DFT results

EAM (force field) run on FePdCu2 in P4mm, tetragonal, +2% uniaxial strain along [100], other dimensions held finished: lowest optical-branch frequency at the BZ center (negative for an imaginary mode) = 112.2 cm⁻¹
PBEsol run on Ba2Cl5 in Ibam finished: E_form = -2.2 eV/atom
mBEEF run on NaBa4CuC2O10 in I-42m, tetragonal, at 12 GPa finished: theoretical minimum vertical band gap = 2.275 eV
PBEsol run on Y2CN2O2 in P-3m1, trigonal, +4.5% shear strain between [11-20] and [1-100] (remark: without LO-TO splitting) finished: highest Γ-point phonon frequency = 2115 cm⁻¹
r2SCAN run on LaHS2 in P2_1/m, monoclinic finished: average volume per atom = 22 Å³ per atom
SevenNet-l3i5 (machine-learned potential) run on NaAu3TiTe4 in P-43m finished: lowest optical-branch frequency at the BZ center (negative for an imaginary mode) = -54.19 cm⁻¹
LAK run on NiSnF6 in R-3, rhombohedral, -1% uniaxial strain along [0001] finished: highest spin magnetic moment among all atomic sites = 1.805 Bohr magnetons
HSE06 run on Zr2TiCu in P4/mmm, tetragonal (remark: doubtful: it includes the strain energy of another functional's geometry) finished: E_form = 0.0 eV/atom
PET-OMAD-S (machine-learned potential) run on silicon carbide (SiC) in I2_12_12_1, orthorhombic finished: E_form = 0.5 eV/atom; vs experiment: SiC (β, cubic, F-43m): formation enthalpy -65.3 kJ/mol, or -0.338 eV/atom (298 K)
r2SCAN run on Au4Se4Br3Cl in P1 finished: lowest optical-branch frequency at the BZ center (negative for an imaginary mode) = 20.19 cm⁻¹
PBEsol run on SiGe5O12 in P1, triclinic finished: E_form = -1.8 eV/atom
PBEsol run on Ra2LaMoO6 in Fm-3m (remark: without LO-TO splitting) finished: highest Γ-point phonon frequency = 751 cm⁻¹